Q: What does r2SCAN+rVV10 with HSE06 band edges give for a vacancy on the magnesium sublattice in Bi2MgBa2 [Cmc21, orthorhombic] (defect formation energy minimized over growth conditions) (remark: further charges may be stable)?
A: The E_form at the VBM (q = -1) is 1.85 eV and the E_form at the VBM (q = -2) is 2.01 eV.

Q: What does r2SCAN+rVV10 with HSE06 band edges give for the nitrogen self-interstitial in La4N2Se3 [C2/c, monoclinic] (remark: further charges may be stable)?
A: The ε(+3/+1) − E_v is 0.81 eV, the E_c − ε(+3/+1) is 1.57 eV, the ε(+1/0) − E_v is 1.32 eV, the E_c − ε(+1/0) is 1.06 eV, the ε(0/-1) − E_v is 1.39 eV and the E_c − ε(0/-1) is 0.99 eV.

Q: What does DFT-r2SCAN give for the (110) surface plane of IrIn8O8 [Fm-3m, cubic] (terminated by 2 In over 2 O)?
A: The outward displacement of the outermost In atoms relative to the slab centre is -0.30 Å.

Task: estimate the DFT-r2SCAN result for a random alloy of Zr0.5Ta1.5Si [I4/mcm].
Answer: mean atomic volume 16.7 A^3/atom

Task: estimate the DFT-r2SCAN result for a random solid solution of BaAg0.5Mg1.5Ge2 [I4/mmm, tetragonal].
Answer: mean Mg–Ge NN distance 2.78 Å and mean Ag–Ge NN distance 2.77 Å

Q: What does DFT-r2SCAN give for the (0001) surface plane of CuIr2Ba [R3m, rhombohedral] (terminated by Cu over Ir and, on the other side, terminated by Ba over Ir)?
A: The average surface energy is 1.00 J/m^2 and the average of the principal surface stresses (mean of both faces, tension positive) is 1.6 N/m.

Q: What does DFT-r2SCAN give for a self-trapped hole in zinc-blende BeSe [F-43m] (remark: no self-trapped carrier was found)?
A: The trapping energy is 0.00 eV.

Task: estimate the r2SCAN with HSE06 band edges result for a chlorine-on-sulfur substitution in Sr2P2S6 [P21/c, monoclinic] (4e site (0.36, 0.5, 0.26)) (remark: further charges may be stable).
Answer: number of unpaired electrons in the +1 charge state 0.00, number of unpaired electrons in the 0 charge state 1 and number of unpaired electrons in the -1 charge state 0.00

Q: What does r2SCAN with HSE06 band edges give for C on As's site in CdGa4As4S [R3m] (site 3a at 0 0 0.25)?
A: The ε(0/-1) − E_v is 0.04 eV and the E_c − ε(0/-1) is 1.20 eV.

Q: What does r2SCAN+rVV10 with HSE06 band edges give for a holmium-on-protactinium substitution in PaRbS3 [Pm-3m, cubic] (defect formation energy minimized over growth conditions)?
A: The midgap formation energy is 0.19 eV.

Task: estimate the r2SCAN with HSE06 band edges result for O vacancy in M-type LuTaO4 [C2/c] (site 8f at 0.25 0.47 0.22).
Answer: FWHM at 300 K of the luminescence from hole capture by a centre of charge +1 0.70 eV

Task: estimate the r2SCAN+rVV10 with HSE06 band edges result for the rubidium self-interstitial in NaRbS [P4/nmm, tetragonal] (defect formation energy minimized over growth conditions).
Answer: E_form at the VBM (q = +1) -0.98 eV and E_form at the VBM (q = 0) 2.41 eV

Q: What does r2SCAN+rVV10 with HSE06 band edges give for Sn on Se's site in alpha-SnSe [Pnma]?
A: The number of unpaired electrons in the +2 charge state is 0.00, the number of unpaired electrons in the +1 charge state is 1, the number of unpaired electrons in the 0 charge state is 0.00, the number of unpaired electrons in the -1 charge state is 1 and the number of unpaired electrons in the -2 charge state is 0.00.

Task: estimate the r2SCAN+rVV10 result for the (010) surface plane of Y5LaSb6 [C2/m, monoclinic] (terminated by Y2Sb2 over LaYSb2).
Answer: outward displacement of the outermost Y atoms relative to the slab centre -0.23 Å and outward displacement of the outermost Sb atoms relative to the slab centre 0.13 Å

Q: What does DFT-r2SCAN give for the (312) surface of Ta4Rh5Sb5 [I-4] (ending in Ta2RhSb3 (out of Ta4Rh3Sb4) over Rh (out of RhSb) and Rh, from the bulk band edges)?
A: The ionization potential (IP) is 4.96 eV.

Task: estimate the r2SCAN+rVV10 result for the (0001) surface plane of SnBi6Te10 [R-3m, rhombohedral] (terminated by Te over Bi, Te, Bi, Te, Te, Bi, Te and Sn).
Answer: surface energy γ 0.16 J/m^2